Simulation summary

Compound, Symmetry, Method, Formation energy [eV/atom]
Sc2O, "I41/amd, #141", r2SCAN, -2.14
GaIrSe3, "C2/m, #12", r2SCAN+rVV10, -0.46
Nb6IrSi, "F4132, #210", r2SCAN, -0.45
Co2FeAu3O6, C2/m, r2SCAN+U, -0.93